Simulation summary

TASK run on oxygen vacancy near the a-SiO2/a-InGaZnO4 interface, 1.2 Å from interface 2 in a-InGaZnO4, coordinated by 3 In (remark: one site in one model; includes a wider rearrangement of the stack; not converged with the cell's size; a lower structure may be missing; the same calculation in HSE06 missed its lab check) finished: +2/0 CTL referenced to the VBM of amorphous InGaZnO4 = 1.02 eV